First-principles data

When CrGe₂O₈V (space group Imm2, No. 44) is calculated with HSE, the atomic volume is 9.5 Å3/atom.
We ran TPSS on AsHf₂ (space group P4/nmm, No. 129) and found that its atomic volume is 19.0 Å3/atom.
When Cd₂PoSe (space group I4̄2d, No. 122) is calculated with HISS+SOC, the atomic volume is 33.0 Å3/atom.
When C₄FeLuMn₃Sc (space group C2, No. 5) is calculated with MACE-MPA-0 (machine-learned potential), the atomic volume is 10.8 Å3/atom.